Computed values

- monoclinic HfO2 [P21/c], Nb on Hf's site, charge 0, spin 1/2, about C1 symmetry, nucleus: Hf with 7 O at 2.03 to 2.26 Å, 3.28 Å from the atom with the most spin: HSE06 hybrid DFT (remark: hardly checked against measurements for such a metal; the isotropic part lacks core polarization) hafnium-177 hyperfine interaction tensor eigenvalue closest to zero 6.94 MHz, ¹⁷⁷Hf principal hyperfine coupling constant (middle by magnitude) 7.27 MHz, largest-magnitude principal value of the ¹⁷⁷Hf hyperfine tensor 8.00 MHz